Crystal	Functional	Remark	Minimum Cu-Cu distance [Å]
Σ73 (661)[1-10] symmetric tilt grain boundary in fcc Cu	DFT (r2SCAN)	may include another fault beside the boundary	2.37